DFT results

Ta3Mo3C (P4/mmm) | DFT-r2SCAN | ΔEf -0.26 eV/atom
Na3AcBi2Se4S2 (C2/m) | DFT-r2SCAN | ΔEf -1.25 eV/atom
HfO(C2O4) (I-4m2) | r2SCAN+rVV10 | ΔEf -1.84 eV/atom
MgWMo2Se6 (P-1), no spin | r2SCAN+rVV10 | ΔEf -0.70 eV/atom